r2SCAN run on reduced-density amorphous InGaZnO4 (ρ = 5.53 g cm⁻³), O atom (bonded to 2 In, 1 Ga and 1 Zn; 3.73 Å from the defect) at interstitial H (charge -1; as a hydroxyl; nearest metals In at 2.5 Å, Ga at 2.6 Å, In at 2.8 Å, In at 2.8 Å and Zn at 2.9 Å) (remark: such values missed their lab check; a learned potential made the glass; it may ionize in a larger cell; metals trap two of the electrons, and in HSE06 such forms are almost never as stable as charge +1) finished: NQCC C_Q for ¹⁷O = 4.77 MHz, asymmetry parameter η of the electric field gradient tensor = 0.68